{"compound": "ordered Ga0.5Al0.5Sb", "space_group": "P-4m2", "system": "silver at an interstitial site, chemically ordered alloy, growth conditions giving the lowest formation energy, Δμ(Ag) = 0 eV with respect to elemental Ag", "method": "r²SCAN+rVV10 with HSE06 band edges", "remark": "a lower state may be missing; not checked against measurements", "formation energy at the VBM for charge state +1 [eV]": 0.76, "energy of defect formation with the Fermi level at the gap centre [eV]": 1.31}
{"compound": "hexagonal CdS", "system": "rhenium atom occupying a cadmium lattice site, μ_Re = 0 eV and μ_Cd = 0 eV, referenced to the elements", "method": "r²SCAN+rVV10 with HSE06 band edges", "remark": "not checked against measurements", "formation energy at the VBM for charge state +2 [eV]": 1.38, "formation energy at the VBM for charge state +1 [eV]": 2.36, "formation energy at the VBM for charge state 0 [eV]": 4.42, "energy of defect formation with the Fermi level at the gap centre [eV]": 3.47}
{"compound": "ordered Mg0.75Cd0.25Te", "space_group": "P-43m", "system": "titanium atom occupying a magnesium lattice site, alloy with ordered site occupancies, growth conditions best suited to forming the defect, μ_Ti − μ_Ti(elemental) = -0.69 eV, μ_Mg − μ_Mg(elemental) = -1.02 eV", "method": "r²SCAN+rVV10 with HSE06 band edges", "remark": "not checked against measurements", "formation energy at the VBM for charge state +2 [eV]": -0.90, "formation energy at the VBM for charge state +1 [eV]": -0.33, "formation energy at the VBM for charge state 0 [eV]": 0.99, "formation energy at the VBM for charge state -1 [eV]": 4.24, "formation energy at the VBM for charge state -2 [eV]": 7.15, "energy of defect formation with the Fermi level at the gap centre [eV]": 0.99}
{"compound": "ordered AlSb0.75As0.25", "space_group": "P-43m", "system": "zinc atom occupying an aluminum lattice site, alloy with ordered site occupancies, growth conditions best suited to forming the defect, μ_Zn − μ_Zn(elemental) = 0 eV, μ_Al − μ_Al(elemental) = -0.37 eV", "method": "r²SCAN+rVV10 with HSE06 band edges", "remark": "not checked against measurements", "formation energy at the VBM for charge state 0 [eV]": 0.77, "formation energy at the VBM for charge state -1 [eV]": 0.90, "energy of defect formation with the Fermi level at the gap centre [eV]": 0.19}
{"compound": "InAl3P4", "space_group": "P-43m", "system": "Ba on Al's site, an ordered alloy, in the growth that favours it most, with chemical potentials relative to the elements of -2.41 eV for Ba and -1.19 eV for Al", "method": "r²SCAN with HSE06 band edges", "remark": "not converged with the cell's size; not checked against measurements", "formation energy at the VBM for charge state +2 [eV]": 2.79, "formation energy at the VBM for charge state +1 [eV]": 3.11, "formation energy at the VBM for charge state -1 [eV]": 4.53, "energy of defect formation with the Fermi level at the gap centre [eV]": 3.33}
{"compound": "polar orthorhombic HfO2", "space_group": "Pca21", "system": "iridium atom occupying a hafnium lattice site, best-case growth conditions for incorporation, μ_Ir = -0.66 eV and μ_Hf = -9.15 eV with the elemental standard states as zero", "method": "r²SCAN with HSE06 band edges", "remark": "an unsure finite-size correction; not checked against measurements", "formation energy at the VBM for charge state -5 [eV]": 22.11}
{"compound": "β-Ga2O3", "space_group": "C2/m", "system": "boron atom occupying a gallium lattice site, Wyckoff 4i, first shell of 4 O, mean neighbour distance 1.85 Å, at the chemical-potential limit most favourable to the defect (B: -1.44 eV, Ga: -0.17 eV, zero = pure element)", "method": "r²SCAN with HSE06 band edges + a polaron self-interaction correction", "remark": "not checked against measurements", "formation energy at the VBM for charge state +1 [eV]": -0.10}
{"compound": "rhombohedral Bi2Te3", "system": "phosphorus at an interstitial site, best-case growth conditions for incorporation, μ_P = 0 eV with the elemental standard state as zero", "method": "r²SCAN+rVV10 with HSE06 band edges", "remark": "a lower state may be missing; not checked against measurements", "formation energy at the VBM for charge state +3 [eV]": 0.70, "formation energy at the VBM for charge state +2 [eV]": 1.32, "formation energy at the VBM for charge state +1 [eV]": 1.76, "formation energy at the VBM for charge state 0 [eV]": 2.21, "formation energy at the VBM for charge state -1 [eV]": 2.64, "energy of defect formation with the Fermi level at the gap centre [eV]": 1.97}
{"compound": "galena (PbS)", "system": "carbon at an interstitial site, μi = μi(pure element) for every species", "method": "HSE06", "remark": "a lower state may be missing; not checked against measurements", "formation energy at the VBM for charge state -2 [eV]": 5.94}
{"compound": "ordered Ga0.25Al0.75P", "space_group": "P-43m", "system": "nickel atom occupying an aluminum lattice site, alloy with ordered site occupancies, growth conditions best suited to forming the defect, μ_Ni − μ_Ni(elemental) = -0.66 eV, μ_Al − μ_Al(elemental) = -1.19 eV", "method": "r²SCAN with HSE06 band edges", "remark": "an unsure finite-size correction; not checked against measurements", "formation energy at the VBM for charge state -3 [eV]": 7.90}
{"compound": "zinc-blende BP", "space_group": "F-43m", "system": "interstitial Pt, in the growth that favours it most, with chemical potentials relative to the elements of -0.97 eV for Pt", "method": "r²SCAN with HSE06 band edges", "remark": "a lower state may be missing; not checked against measurements", "formation energy at the VBM for charge state +1 [eV]": 7.11, "formation energy at the VBM for charge state 0 [eV]": 7.64, "energy of defect formation with the Fermi level at the gap centre [eV]": 7.64}
{"compound": "wurtzite BeO", "system": "sodium atom occupying a beryllium lattice site, best-case growth conditions for incorporation, μ_Na = -1.66 eV and μ_Be = -4.85 eV with the elemental standard states as zero", "method": "r²SCAN with HSE06 band edges + a polaron self-interaction correction", "remark": "not converged with the cell's size; not checked against measurements", "formation energy at the VBM for charge state 0 [eV]": 3.23}
{"compound": "Dy2O3", "space_group": "Ia-3", "system": "rhodium atom occupying a dysprosium lattice site, Wyckoff 8a site with 6 O neighbours, mean distance 2.28 Å, under the most favourable growth conditions, Δμ_Rh = 0 eV and Δμ_Dy = -6.89 eV relative to the elemental phases", "method": "r²SCAN with HSE06 band edges", "remark": "a lower state may be missing; the defect may not keep this charge in a larger cell; an unsure finite-size correction; the guest's 4f shell is frozen; not checked against measurements", "formation energy at the VBM for charge state +4 [eV]": -1.89}
{"compound": "ordered Ga0.875Al0.125As", "space_group": "F-43m", "system": "silicon atom occupying a gallium lattice site, ordered alloy, Wyckoff position 4a, neighbors: 4 As, mean distance 2.46 Å, optimal growth conditions for incorporation on this site, element-referenced chemical potentials Si: -0.16 eV, Ga: -0.82 eV", "method": "r²SCAN with HSE06 band edges", "remark": "not checked against measurements", "formation energy at the VBM for charge state +1 [eV]": -0.39, "formation energy at the VBM for charge state -1 [eV]": 3.28, "energy of defect formation with the Fermi level at the gap centre [eV]": 0.35}
{"compound": "ordered Hf0.5Zr0.5O2", "space_group": "P-1", "system": "rhenium atom occupying a zirconium lattice site, alloy with ordered site occupancies, growth conditions best suited to forming the defect, μ_Re − μ_Re(elemental) = 0 eV, μ_Zr − μ_Zr(elemental) = -6.31 eV", "method": "r²SCAN with HSE06 band edges", "remark": "an unsure finite-size correction; not checked against measurements", "formation energy at the VBM for charge state -4 [eV]": 20.02, "formation energy at the VBM for charge state -5 [eV]": 24.85}
{"compound": "InAl3As4", "space_group": "P-43m", "system": "Si on Al's site, an ordered alloy, in the growth that favours it most, with chemical potentials relative to the elements of -0.16 eV for Si and -1.16 eV for Al", "method": "r²SCAN with HSE06 band edges", "remark": "not checked against measurements", "formation energy at the VBM for charge state +1 [eV]": -0.59, "formation energy at the VBM for charge state 0 [eV]": 1.48, "formation energy at the VBM for charge state -1 [eV]": 3.46, "energy of defect formation with the Fermi level at the gap centre [eV]": 0.49}